HfNbFe2 (P4/mmm)
functional: r2SCAN
partial DOS of Hf 5d states at E_F per eV and Hf atom: 0.47
partial DOS of Nb 4d states at E_F per eV and Nb atom: 0.80
partial DOS of Fe 3d states at E_F per eV and Fe atom: 0.53

BP4S3Br3 (P21/m, #11)
functional: r2SCAN+rVV10
m_e* (DOS): 4.1 m_0
effective DOS N_c (T = 300 K): 2.1e+20 cm⁻³
energy separation to the next conduction band: 0.00 eV
m_h*: 3.1 m_0
effective hole mass for density of states calculations: 3.3 m_0
hole effective density of states (Nv) at room temperature: 1.5e+20 cm⁻³

Ba2PaZrO6 (P4/mmm, #123)
functional: r2SCAN
volume magnetization μ_0M: 0.057 T
spin polarization ratio at the Fermi level: 89 %

YNi2RuGa4 (R-3m, #166)
functional: r2SCAN
partial DOS of Y 4d states at E_F per eV and Y atom: 0.52
partial DOS of Ni 3d states at E_F per eV and Ni atom: 0.46
partial DOS of Ru 4d states at E_F per eV and Ru atom: 0.66
partial DOS of Ga 4s states at E_F per eV and Ga atom: 0.032
partial DOS of Ga 4p states at E_F per eV and Ga atom: 0.23

Ti4GaAsN2 (P-6m2)
functional: r2SCAN
density of states at the Fermi level: 0.44 per eV per atom

Na2CeScSe4 (P2/m, #10)
functional: HSE06
calculated VBM–CBM gap: 2.41 eV

La3BiPN (P21/m, #11)
functional: HSE06
calculated VBM–CBM gap: 0.00 eV

NiZn2Si2 (C2/m, #12)
functional: r2SCAN
unscreened Drude plasma energy: 4.73 eV
minimum unscreened plasma energy over polarizations: 3.65 eV
position of the lowest plasmon resonance: 17.29 eV
solar absorptance α_s (opaque): 41 %
T_vis of a 10 nm film: 12 %
spectral extent of optical hyperbolicity: 0.00 eV

Ru3Sn7 (Im-3m, #229), 119Sn Mössbauer spectroscopy
functional: r2SCAN
mean isomer shift δ with respect to CaSnO3 or SnO2: 1.99 mm/s

Li2Ca7TlN2 (Cmmm, #65)
functional: r2SCAN
⟨V_Bader⟩(Li): 5.2 Å³
⟨V_Bader⟩(Ca): 17.9 Å³
⟨V_Bader⟩(Tl): 57.3 Å³
⟨V_Bader⟩(N): 22.9 Å³

SrIn6Sn5 (Immm, #71)
functional: r2SCAN
plasma frequency ω_p: 5.31 eV
r.m.s. Fermi speed: 7.68 ×10⁵ m/s
bulk resistivity × electron mean free path: 14.6 ×10⁻¹⁶ Ω m²
ħω_p,min: 4.80 eV
maximum plasma energy ħω_p: 5.88 eV
electrical resistivity times electron mean free path (ρ·λ) for transport along the best axis: 12.0 ×10⁻¹⁶ Ω m²

ordered Ba0.5Ca0.5O (Pnma, #62)
functional: r2SCAN
energy spacing of the two uppermost valence bands: 0.00 eV